Computed values

α-Al₂O₃, Mg_Al–Y_Al center, charge +2, spin 3/2, about C1 symmetry, nucleus: Al with 6 O at 1.83 to 2.00 Å, 1.89 Å from the atom with the most spin by r²SCAN on HSE06 geometries → quadrupole coupling eQVzz/h of ²⁷Al -2.79 MHz, net spin on the atom (in its Voronoi cell) -0.008 electrons
AlN, Zr_Al–v_Al center, charge -1, spin 1/2, about C1 symmetry, nucleus: Al with 4 N at 1.87 to 1.90 Å, 1.87 Å from the atom with the most spin by r²SCAN on HSE06 geometries (remark: the sign means little, as η is near 1) → quadrupole coupling eQVzz/h of ²⁷Al 3.68 MHz